Crystal, Symmetry, Method, Result
C8H6Br2CuN2, "C2/m, monoclinic", r2SCAN+rVV10, formation energy per atom -0.06 eV per atom
Ba2Cu3O2Se2, "I4/mmm, tetragonal", HSE06 hybrid DFT, calculated band gap 0.05 eV
YCu6O8Br, "Fm-3m, cubic", r2SCAN meta-GGA, DOS at EF 0.11 per eV per atom
Ca2CoAgN, "P4/mmm, tetragonal", r2SCAN meta-GGA, mean Bader basin volume V_Bader of Ca 13.5 Å^3; mean Bader basin volume V_Bader of Co 18.5 Å^3; mean Bader basin volume V_Bader of Ag 31.4 Å^3; mean Bader basin volume V_Bader of N 14.1 Å^3